First-principles data

Task: estimate the r²SCAN+rVV10 result for an aluminum atom occupying a germanium lattice site (site 2 of 6) in Ge8S3Se3Te2 (space group Cm) (1 in 16).
Answer: lattice constant a 9.188 Å, lattice constant b 7.641 Å, lattice constant c 10.88 Å, mean distance from the doped site to its 3 nearest neighbours 2.586 Å and change in volume per atom -0.797 %

Task: estimate the r2SCAN result for A15 IrV3.
Answer: lattice constant a 4.761 Å, density 10.62 g/cm³, mean distance to the nearest neighbour 2.451 Å and mean distance from Ir to its 12 nearest neighbours 2.662 Å
In experiments on it, a = 4.785 Å (Cr3Si type).